cubic La4O (Pm-3m), F atom occupying an O lattice site (F_O), dopant: F, 12.5%
functional: r²SCAN
lattice parameter a: 5.209 Å
⟨dNN⟩ (dopant site, 6-fold coordination): 2.715 Å
relative change in mean atomic volume: 0.391 %

tetragonal cadmium gallate (CdGa2O4) (P-42m)
functional: r²SCAN
lattice parameter a: 4.336 Å
unit-cell edge length c: 5.231 Å

cubic Ca6Ag16N (Im-3m), Hf atom occupying a Ca lattice site (Hf_Ca), sublattice concentration 1/12
functional: r²SCAN
lattice parameter a: 9.766 Å
average distance from the dopant site to its nearest neighbor: 1.959 Å
relative change in mean atomic volume: -0.431 %

monoclinic Mg3Zn5Se4Te4 (Pm), I atom occupying a Te lattice site (I_Te) (site 3 of 4), sublattice concentration 1/8
functional: r²SCAN
lattice parameter a: 10.15 Å
length of lattice vector b: 4.310 Å
unit-cell edge length c: 10.12 Å
⟨dNN⟩ (dopant site, 4-fold coordination): 2.954 Å
relative change in mean atomic volume: 1.781 %